DFT-r2SCAN gives Al2Si in Immm a shear modulus μ of 26 GPa and an E-modulus of 70 GPa.
DFT-HSE06 gives AgIrS2 in R-3m a net magnetization of 0.00 Bohr magnetons per atom.
r²SCAN with the coupling to phonons predicts that ZrNb12N in I4/mmm (spin-orbit: if heavy) has a Sommerfeld constant from r2SCAN with any spin-orbit coupling correction included of 84.88 mJ/(mol K²).
DFT-r2SCAN gives the HgTi2O5 (01-1) surface in P-1 a surface energy σ of 0.58 J m-2.
DFT-r2SCAN gives Ga4Si3O12 in I-42d (temperature: 300) a phonon thermal conductivity κph in the direction where it is highest, from the Boltzmann equation with r2SCAN at 300 K of 10.70 W/mK, a direction-averaged phonon thermal conductivity of the isotopically pure crystal at 300 K from the Boltzmann transport equation with r2SCAN of 9.85 W/mK, a four-phonon scattering fraction for heat-carrying modes at 300 K from the Boltzmann transport equation with r2SCAN of 2.6 %, a MFP below which phonons contribute 50% of κ_lat at 300 K (r²SCAN, BTE) of 83.2 nm, a κL along a at 300 K (BTE, r2SCAN) of 10.70 W/mK and a lattice thermal conductivity along the b axis at 300 K (BTE, r2SCAN) of 10.70 W/mK.
rev-vdW-DF2 gives TlBi(CO3)2 in P21 a net magnetization of 0.00 Bohr magnetons per atom.
DD-r²SCANH with spin-orbit coupling predicts that InSi2P in P21/m has a calculated band gap Eg of 1.27 eV.
DFT-r2SCAN gives HoNiP in P63/mmc a ρph(300 K) along the best-conducting direction (r2SCAN) of 25.71 μΩ·cm.
DFT-r2SCAN predicts that the RhTiSbO6 (110) surface in P42nm has a valence band maximum below the vacuum level of 6.44 eV.
DFT-r2SCAN predicts that ZnAl2SiN4 in P21 has a κL along a at 300 K (BTE, r2SCAN) of 58.11 W/mK, a lattice thermal conductivity along the b axis at 300 K (BTE, r2SCAN) of 64.67 W/mK, a lattice thermal conductivity along the c axis at 300 K (BTE, r2SCAN) of 46.97 W/mK, a MFP below which phonons contribute 50% of κ_lat at 300 K (r²SCAN, BTE) of 496.0 nm, a direction-averaged phonon thermal conductivity of the isotopically pure crystal at 300 K from the Boltzmann transport equation with r2SCAN of 58.55 W/mK and a four-phonon scattering fraction for heat-carrying modes at 300 K from the Boltzmann transport equation with r2SCAN of 2.3 %.
DFT-r2SCAN predicts that V4Mo in R-3m has an atomic volume of 13.8 Å³ per atom.
r²SCAN+rVV10 predicts that Ba3SrBi3 in R3c has a crystal density of 6.51 g/cm3, an energy relative to competing phases of 30 meV per atom, an atomisation energy per atom of 3.47 eV atom⁻¹ and a DOS at the Fermi level of 0.98 per eV per atom.